Simulation summary

1. ordered Mg$_{0.5}$Hg$_{0.5}$Se in #122: r2SCAN+rVV10 energy of formation -0.8 eV per atom
2. Li$_{2}$Mg$_{2}$RuPdSn$_{2}$ in #115: r²SCAN energy of formation -0.4 eV per atom
3. La3NiIr2Zn3 in P-62m: r²SCAN energy of formation -0.6 eV per atom
4. MgInAlO$_{4}$ in #91: r²SCAN energy of formation -2.6 eV per atom
5. CuCo$_{2}$O$_{4}$ in #74: r2SCAN+U energy of formation -1.1 eV per atom
6. Be3(PO4)2·2H2O in C2/c: r²SCAN energy of formation -2.2 eV per atom
7. Zr2TiAuN in P4/mmm: r²SCAN energy of formation -1.1 eV per atom
8. Ca$_{8}$NiZn$_{2}$ in #12: r²SCAN energy of formation -0.1 eV per atom
9. Cu4TeSe3 in Pmn21: r²SCAN energy of formation -0.1 eV per atom
10. CuAuZn$_{3}$ in #11: r²SCAN energy of formation -0.1 eV per atom
11. K$_{4}$LaNb$_{5}$O$_{15}$ in #12: r²SCAN energy of formation -2.9 eV per atom
12. Cr$_{3}$V(PO$_{4}$)$_{6}$ in #1: r2SCAN+U energy of formation -2.2 eV per atom
13. Cu$_{5}$Au$_{2}$Si in #139: r²SCAN energy of formation 0.0 eV per atom
14. La$_{6}$Co$_{2}$Sb in #71: r²SCAN energy of formation -0.3 eV per atom
15. RbVBr5 in Imm2: r2SCAN+U+rVV10 energy of formation -1.0 eV per atom
16. Ga$_{3}$HfCl$_{7}$ in #8: r2SCAN+rVV10 energy of formation -1.4 eV per atom